Calculated properties

1. La3SbBiAs (space group C2/c): r²SCAN formation energy -1.54 eV/atom
2. IrRh5Co4 (space group Cmmm, #65): RPA@PBEsol (remark: not the ground state; doubtful: it includes the strain energy of another functional's geometry) formation energy 0.06 eV/atom